Simulation summary

compound & space group & system & functional & remark & ionization potential [eV] & observed \\
\hline
zincblende magnesium selenide(110) slab & - & 4.2 Å film & DFT (PBE) & - & 6.41 & - \\
Na4MgTe2Cl2 & I4/mmm & (100) surface, 5.9 Å film & r2SCAN meta-GGA & - & 4.93 & - \\
Pb2CdS2Se & P-3m1 & (10-10) surface, 7.1 Å film & DFT-LDA & - & 5.24 & - \\
δ-gallium(II) selenide & P63mc, no. 186 & 2D slab, 3 layers & r2SCAN+rVV10 & - & 5.56 & GaSe (phase not stated): ionisation energy 5.4 eV \\
Cd2SnO4 & Pbam & (010) surface, 14.9 Å film & PBE+D3(BJ) & - & 5.84 & - \\
WSSe & P-3m1, no. 164 & 2D slab, 1 layer & PBE+D3(BJ) & doubtful & 5.73 & - \\
ordered Ga0.5Al0.5P(010) slab & Pmc21, no. 26 & 20.0 Å film & r2SCAN meta-GGA & - & 5.63 & - \\
In2GaSb2As(010) slab & Cm, no. 8 & 4.5 Å film & r2SCAN meta-GGA & - & 5.15 & - \\
2H-carborundum(10-10) slab & P63mc, no. 186 & 13.3 Å film, hydrogen-capped & DFT (PBEsol) & - & 4.92 & - \\
ordered Sc0.6In0.4N(100) slab & C2/m, no. 12 & 14.0 Å film & DFT (PBEsol) & - & 3.84 & - \\
sodium bismuth tetrafluoride(11-20) slab & R-3m, no. 166 & 6.0 Å film & rSCAN & - & 6.48 & - \\
cubic rubidium hexaiodoplatinate(IV) & - & (111) slab, 6.4 Å film & r2SCAN meta-GGA & - & 5.77 & - \\
BeGeAs2(11-20) slab & R3m, no. 160 & 3.8 Å film & DFT-LDA & - & 5.52 & - \\
As4P3Br3 & Cm & sheet, 2 layers & PBE+D3(BJ) & doubtful & 5.22 & - \\
ordered Cd0.5Hg0.5Te(100) slab & Pmn21, no. 31 & 4.6 Å film & DFT (PBEsol) & - & 5.37 & - \\
caesium iodide & - & (110)-cut slab, about 11 Å thick, with Tl for the outermost Cs & DFT-LDA & - & 6.03 & - \\
ordered In0.5Ga0.5Se0.75S0.25 & - & 2D slab & PBE+D4 & doubtful & 5.94 & - \\
ordered GeS0.5Te0.5(010) slab & Cm, no. 8 & 4.0 Å film & DFT (PBEsol) & - & 5.02 & - \\
ordered Ge0.5Si0.5O2(110) slab & I41md, no. 109 & 8.6 Å film & r2SCAN meta-GGA & - & 8.96 & - \\
KNaSe(100) slab & Pnma, no. 62 & 8.1 Å film & DFT (PBE) & - & 3.48 & - \\
Janus SnSSe & - & 2D slab, 4 layers & optB88-vdW & doubtful & 6.58 & - \\
CoP2 & P21/c & (100) surface, 10.1 Å film & r2SCAN0 & doubtful: the step to a band edge, which was taken from another method's bands, may not hold here & 6.13 & - \\
In2AlP3(11-20) slab & P3m1, no. 156 & 8.2 Å film & DFT (PBE) & - & 5.44 & - \\
α-quartz silicon dioxide(0001) slab & P3121, no. 152 & 7.4 Å film & PW91 & - & 8.23 & SiO2 (amorphous): ionisation energy 9.4 eV \\
yttrium orthoniobate(001) slab & P2/c, no. 13 & 10.5 Å film & DFT (PBEsol) & - & 7.22 & - \\
galena (lead sulphide) & - & (001) slab, 17.5 Å film & HSE06@PBE & - & 4.49 & PbS (Fm-3m): ionisation energy 5 eV (photoemission threshold) \\
ordered InP0.8As0.2(100) slab & I-4m2, no. 119 & 4.2 Å film & r2SCAN meta-GGA & - & 5.50 & - \\
zirconium(IV) sulfide & - & 2D slab, under -0.75% of biaxial strain in its plane & r2SCAN meta-GGA & - & 6.64 & - \\
ordered HfSe1.5S0.5 & - & 2D slab & DFT (PBEsol) & - & 5.62 & - \\
YScInN3 & - & (010) film, about 7 Å thick (on the ordered crystal's own axes), with La for the outermost Y & HSE06 hybrid DFT & - & 3.88 & - \\
ordered InTe0.5Se0.25S0.25 & Cm, no. 8 & 2D slab, 1 layer & PBEsol+D3 & doubtful & 5.05 & - \\
beta-InGaO3(100) slab & - & 19.1 Å film & DFT-LDA & - & 6.94 & - \\